Computed values

## ordered CuCl$_{0.5}$Br$_{0.5}$ [Pmc2$_{1}$]
SevenNet-0 (machine-learned potential) results
Hill-averaged shear modulus G$_{H}$: 11.32 GPa
Young's modulus E in the Hill approximation: 31.85 GPa

## ordered Hg$_{0.5}$Zn$_{0.5}$Se [P6$_{3}$mc]
PET-OMAD-S (machine-learned potential) results
Hill-averaged shear modulus G$_{H}$: 19.77 GPa
Young's modulus E in the Hill approximation: 52.98 GPa
single-crystal elastic constant C11: 78.30 GPa
single-crystal elastic constant C12: 43.38 GPa
single-crystal elastic constant C13: 38.09 GPa
single-crystal elastic constant C33: 102.8 GPa

## In2AlPAs2 [Cm]
PET-OMAD-S+D3(BJ) (machine-learned potential) results
Hill-averaged shear modulus G$_{H}$: 28.81 GPa
Young's modulus E in the Hill approximation: 75.57 GPa
polycrystalline Poisson's ratio ν (Hill average): 0.311
hardness (Vickers, empirical estimate): 4.350 GPa

## CsSrBrCl$_{2}$ [P4mm]
rev-vdW-DF2 results
Hill-averaged shear modulus G$_{H}$: 9.29 GPa
Young's modulus E in the Hill approximation: 24.06 GPa
ω$_{max}$(Γ) of the simulation cell: 241.9 cm-1
polycrystalline Poisson's ratio ν (Hill average): 0.295
aggregate compressional wave velocity V$_{P}$: 3.160 km/s
S-wave velocity of the polycrystalline material: 1.704 km/s

## CdO [Fm-3m]
MACE-MPA-0 (machine-learned potential) results
Hill-averaged shear modulus G$_{H}$: 42.13 GPa
Young's modulus E in the Hill approximation: 113.4 GPa
single-crystal elastic constant C11: 179.0 GPa
single-crystal elastic constant C12: 94.87 GPa
single-crystal elastic constant C44: 42.18 GPa
polycrystalline Poisson's ratio ν (Hill average): 0.346

## BaSrTiSnO6 [Pmmm]
rigid-ion Morse (force field) results
Hill-averaged shear modulus G$_{H}$: 90.87 GPa
Young's modulus E in the Hill approximation: 229.2 GPa
ω$_{max}$(Γ) of the simulation cell: 751.4 cm-1

## Ga$_{3}$Al$_{2}$InSb$_{6}$ [Cm]
MACE-MPA-0 (machine-learned potential) results
Hill-averaged shear modulus G$_{H}$: 14.30 GPa
Young's modulus E in the Hill approximation: 37.59 GPa
ω$_{max}$(Γ) of the simulation cell: 204.3 cm-1
polycrystalline Poisson's ratio ν (Hill average): 0.314
aggregate compressional wave velocity V$_{P}$: 2.926 km/s
S-wave velocity of the polycrystalline material: 1.523 km/s

## Cd$_{2}$HgS$_{3}$ [P3m1]
PET-OMat-S (machine-learned potential) results
Hill-averaged shear modulus G$_{H}$: 17.71 GPa
Young's modulus E in the Hill approximation: 47.71 GPa
single-crystal elastic constant C11: 81.42 GPa
single-crystal elastic constant C12: 39.89 GPa
single-crystal elastic constant C13: 34.59 GPa
single-crystal elastic constant C33: 86.08 GPa